{"formula": "SrBi2O4", "sg": "R-3m", "xc": "MS0", "calculated band gap Eg [eV]": 2.61}
{"formula": "L12 Ni3Fe", "case": "Pd incorporated on the Fe sublattice, 1 in every 8 substituted", "xc": "GGA-PBEsol", "mean density of states in a window of roughly ±0.4 eV centred on EF [states/eV per atom]": 0.936, "spin polarization around the Fermi energy [%]": -51.75, "net spin magnetization integrated over the cell [μB]": 33.92, "largest local spin magnetic moment μ_spin [μB]": 2.884}
{"formula": "Ti2MnIn", "sg": "P4/mmm", "case": "Zn incorporated on the In sublattice, 1 in every 8 substituted", "xc": "GGA-PBEsol", "mean density of states in a window of roughly ±0.4 eV centred on EF [states/eV per atom]": 0.595}
{"formula": "Ta2CrFe", "sg": "Pm-3m", "xc": "r2SCAN meta-GGA", "remark": "doubtful: the run may have ended in a false, metastable or unconverged electronic or spin state", "net magnetic moment μ [μB per atom]": 0.21}
{"formula": "ordered Mg0.5Zn0.5S0.5Se0.5 (11-20) surface", "sg": "R3m", "case": "film 4.0 angstroms in thickness", "xc": "HSE06@PBE", "valence band maximum below the vacuum level [eV]": 6.98}
{"formula": "B2 VRu (110) surface", "sg": "Pm-3m", "case": "film 16.8 angstroms in thickness", "xc": "SOGGA", "remark": "doubtful: it includes the strain energy of another functional's geometry", "surface energy γ [J/m^2]": 2.79}
{"formula": "Li2ZnSiS4 (100) surface", "sg": "I-4", "case": "film 5.5 angstroms in thickness", "xc": "GGA-PBEsol", "surface energy γ [J/m^2]": 0.54}
{"formula": "Fe2S3", "sg": "R-3c", "xc": "PBEsol+DMFT", "largest persistent d-electron local moment in the paramagnet [μB]": 0.181, "max. instantaneous d moment [μB]": 1.614, "mass enhancement m*/m": 1.335}